DFT results

Calculations on SrLa2Ir9 (R-3m) with r2SCAN yield a volume of 18.6 Å³ per atom.

Calculations on TaV₂Ir (P4₂/mmc, #131) with r2SCAN yield a volume of 14.8 Å³ per atom.